compound	symmetry	case	method	remark	lowest optical phonon at the zone centre (negative if imaginary) [cm⁻¹]
Au₂BaSi	P6₃/mmc	-	MACE-MPA-0 (machine-learned potential)	-	-63.84
CdHgSeTe	Pmm2	-	PBEsol	-	24.51
SnInLaCa	Amm2	-	PET-MAD-S 1.6 (machine-learned potential)	-	57.64
TaV₈	I4/mmm	-	MACE-MPA-0 (machine-learned potential)	-	97.74
ZnAgAu₂	P4/mmm	-	SevenNet-l3i5 (machine-learned potential)	-	44.37
Fe₂Ca₃O₅I₂	I4/mmm	-	MACE-MPA-0 (machine-learned potential)	-	-111.3
PtRu	P4/mmm	applied [001]–[100] shear of +3.38%	vdW-DF-C09	-	148.0
Cu₆LuO₈	Fm-3m	-	SevenNet-l3i5 (machine-learned potential)	-	92.61
Ti7Co	Pm-3	-	EAM (force field)	-	56.36
AlScMg₄O₇	P6₃/mmc	-	rigid-ion Morse (force field)	-	33.06
ordered Zn₀.₅Hg₀.₅Se	P-4m2	-	PBEsol	-	18.71
BaFe2Ga5	Immm	-	SevenNet-l3i5 (machine-learned potential)	doubtful: it relaxed to a cell whose proportions differ from the given one's by over 8%	-55.23